Computed values

r2SCAN+D3 run on BiITe in P3m1, no. 156 finished: theoretical bandgap energy = 1.50 eV; vs lab value: optical gap = 0.39 eV (295 K, absorption)
HSE06 hybrid DFT run on 1T-S₂Zr, on the r2SCAN+rVV10 structure (remark: on the structure from r²SCAN+rVV10, of the electrons alone, at long wavelengths) finished: refr. index = 2.71, birefringence = 0.751; vs lab value: refractive index = 1.74 (along c)
r2SCAN+D3 run on Ti3SiC2 in P63/mmc finished: isotropic shear modulus = 154 GPa, Young's modulus (isotropic average) = 369 GPa, ν_iso = 0.194, C11 = 395 GPa, C12 = 93.2 GPa, C13 = 110 GPa; vs lab value: shear modulus = 133 GPa (approximate value), Young's modulus = 320 GPa (approximate value), Poisson's ratio = 0.2 (298 K)
rev-vdW-DF2 run on CuSe3Br in Pmna finished: compression modulus = 23 GPa